Calculated properties

According to DFT-r2SCAN, tetragonal Cu5AlP (space group P4/mmm, No. 123) (remark: metallic, and in good metals electrons carry most of the heat) has a B/G of 2.51, a longitudinal sound velocity v_L of 5.52 km/s, a transverse sound velocity of 2.81 km/s, an average sound speed v_avg of 3.15 km/s, a Debye temperature θ_D of 402 K and an amorphous limit of the lattice thermal conductivity of 1.1 W/m·K.
According to r2SCAN+rVV10, orthorhombic BaH2Br4 (space group Fdd2, No. 43) has a Ba-site V_zz of -6.26 ×10²¹ V/m², a barium electric field gradient (EFG) asymmetry parameter of 0.16, a magnitude of e²qQ/h at the Ba site of 35.7 MHz, a highest zero-field quadrupole resonance frequency of the Ba nuclei of 17.9 MHz, a H-site V_zz of 0.75 ×10²¹ V/m² and a hydrogen electric field gradient (EFG) asymmetry parameter of 0.04.
At the r2SCAN+rVV10 level, monoclinic Ba5CaTe6 (space group C2/m, No. 12) shows a ∂E_g/∂p of -65.0 meV/GPa, a computed volume deformation potential of the band gap a_V of 2.17 eV, a computed volume deformation potential of the minimum direct band gap of 1.69 eV and a hydrostatic bulk modulus of 33.3 GPa.
According to r2SCAN+rVV10, orthorhombic PbCd4Te5 (space group Imm2, No. 44) has a computed band gap E_g of 1.60 eV.
According to DFT-r2SCAN, orthorhombic K2LiTiP2 (space group Ibam, No. 72) has a K-site V_zz of -0.41 ×10²¹ V/m², a potassium electric field gradient (EFG) asymmetry parameter of 0.25, a magnitude of e²qQ/h at the K site of 0.591 MHz, a highest zero-field quadrupole resonance frequency of the K nuclei of 0.299 MHz, a Li-site V_zz of 0.124 ×10²¹ V/m² and a lithium electric field gradient (EFG) asymmetry parameter of 0.90.
According to DFT-r2SCAN, hexagonal CaNi3Ge2 (space group P6/mmm, No. 191) has a volume of 14.9 Å³/atom.
According to r2SCAN+rVV10 shifted to the HSE06 gap, CH4LaNaO7P2 (space group P21/c) has a static index of refraction (electronic only) of 1.67, an ε_∞ of 2.78, an optical constant n at 589 nm of 1.68, a long-wavelength Δn of 0.030, a birefringence Δn at 589 nm of 0.032 and a ν_d of 68.
At the DFT-r2SCAN level, tetragonal V4Ni5 (space group I4/mmm, No. 139) shows a largest sphere-integrated spin magnetisation of 0.62 μ_B.
At the r2SCAN+U level, triclinic Li4Cr2Sn3V3O16 (space group P1, No. 1) shows a magnitude of the Cr spin magnetic moment with spin-orbit coupling of 2.51 μ_B and a net μ_spin (SOC) of 1.00 μB per formula unit.
According to DFT-HSE06, C8H5FeNO2S (space group P-1) has a computed E_g^dir of 4.06 eV and a computed energy gap including spin-orbit interaction of 4.03 eV.
At the r2SCAN + SOC level, CaNb10O18 (space group Pc) shows a SOC-induced valence-band spin splitting of 0.00 meV and a conduction-band spin splitting of 0.00 meV.
According to r2SCAN+rVV10, monoclinic Tl3Pu2HfS6 (space group C2/m, No. 12) has a plasma energy of 0.74 eV, a v_F,rms of 1.02 ×10⁵ m/s, a ρλ of 100 ×10⁻¹⁶ Ω m², a minimum plasma energy ħω_p of 0.34 eV, a maximum plasma frequency of 1.09 eV and a ρ × λ (best axis) of 49.1 ×10⁻¹⁶ Ω m².